First-principles data

A (114) slab of tetragonal LaPd<sub>5</sub>Hg<sub>2</sub> intermetallic in I4/mmm, tetragonal was studied in r2SCAN meta-GGA, where its work function Φ equals 3.93 eV.

The (12-1) surface of Mg2CrN3 in P-1 was studied in r2SCAN meta-GGA, where its work function Φ equals 3.83 eV.